{"formula": "polar o-HfO2 co-doped on the cation sublattice with Lu (12.5%) and Nb (12.5%)", "case": "unstressed, disorder represented by a single Hf24Lu4Nb4O64 quasirandom cell", "xc": "r2SCAN+rVV10", "mean Born effective charge of Lu [e]": 3.91, "mean Born effective charge of Hf [e]": 5.26, "mean Born effective charge of Nb [e]": 6.20, "mean Born effective charge of O [e]": -2.60}
{"formula": "P42/nmc tetragonal ZrO2, Lu on 12.5% of cation sites, compensating O vacancies on 3.12% of O sites", "case": "unstressed, disorder represented by a single Zr28Lu4O62 quasirandom cell", "xc": "r2SCAN+rVV10", "mean Born effective charge of Lu [e]": 3.95, "mean Born effective charge of Zr [e]": 5.39, "mean Born effective charge of O [e]": -2.69}